Calculations on Ca2SbI (R-3m) with r²SCAN+rVV10, harmonic yield a root-mean-square displacement of Sb along one axis at 298 K by r2SCAN with dispersion forces of 0.114 Å.